compound	space group	system	functional	computed energy gap between occupied and unoccupied states [eV]
pyrite-type PdN₂	Pa3̄	Sn(Pd), 1 in 16	HSE06 hybrid DFT	0.000